Task: estimate the r2SCAN+rVV10 result for AlHMe2 adsorbed on bare NiSi(010), in the setting Pnma, whose b is the shortest axis (undissociated, 0.89 molecules/nm²) (remark: partly dissociated, with a bond stretched by over 18%; the thin slab distorts; the surface is metastable, as it has a lower form; at best metastable, as a reacted form is lower in r2SCAN+rVV10).
Answer: shortest bond from adsorbate Al to surface Si 2.49 Å, shortest bond from adsorbate H to surface Si 1.55 Å, largest change in Al-H bond length on adsorption 0.320 Å and largest change in Al-C bond length on adsorption 0.012 Å